First-principles data

DFT (r2SCAN) gives Ca substituting for Al at a mixed (a+c) threading dislocation in aluminum nitride [P63mc] (Burgers vector 1/3⟨11-23⟩, line along [0001], glide plane (1-100), lowest core structure found, one defect per 10.0 Å of line) a distance between calcium and its closest atom in the bulk, charge -1 of 2.20 Å and a Löwdin charge of Ca in the bulk, charge state -1 of 1.84 e.